At the DFT-LDA level, monoclinic ZrSeS (P2/m, #10) (remark: without LO-TO splitting) shows a top zone-centre optical mode of 322 cm⁻¹.